r²SCAN+rVV10 run on hydroxylated monoclinic HfO2(001), with 7.6 bridging OH per nm², after adsorbing 0.9 HCl per nm², 1.05 nm² cell finished: nbb,broken per simulation cell = 0.0
r²SCAN+rVV10 run on initially bare Si0.5Ge0.5(100), with buckled dimers (p(2×2)), after adsorbing 6.5 HCl per nm², 1.23 nm² cell (remark: a rebuilt layer, which a real surface needn't reach; one random arrangement of the alloy) finished: nbb,broken per simulation cell = 7
r²SCAN+rVV10 run on silicon (100) surface, initially bare with p(2×2) buckled dimers, with 1.7 × 10¹⁴ Br atoms/cm² adsorbed, 1.18 nm² cell finished: nbb,broken per simulation cell = 0.0
r²SCAN+rVV10 run on structurally rearranged OH-functionalized amorphous InGaZnO4 that has adsorbed 0.9 HF molecules per square nanometer, 1.16 nm² cell (remark: one patch of a glass that a learned potential made) finished: nbb,broken per simulation cell = 0.0